Co2CrCl6 (space group Pnnm), element: Cr
functional: r2SCAN+U (U by linear response)
Eg (r2SCAN+U, own U, V = 0): 3.76 eV